First-principles data

## a-InGaZnO₄ model prepared by cooling at 270 K/ps, Ga atom (bonded to 5 O at 1.82 to 2.08 Å), defect-free, melt-quenched sample 5
LAK on r2SCAN geometries results
remark: such values missed their lab check; a learned potential made the glass
quadrupole coupling C_Q of ⁷¹Ga: -15.5 MHz